Simulation summary

r2SCAN+rVV10 run on Gd4O3(O2)3 (Cm) finished: bulk modulus B = 118 GPa
r2SCAN+U run on Sr10Fe5WMo4O30 (P-1), neutral O vacancy finished: net moment change per monovacancy (ΔM_vac) = -2 Bohr magnetons
r2SCAN run on (010) Sc2Pt surface (Pnma) finished: work function φ = 3.47 eV
r2SCAN run on Pd6Zn2B (I4/m) finished: shear modulus of elasticity = 43 GPa, tensile modulus = 119 GPa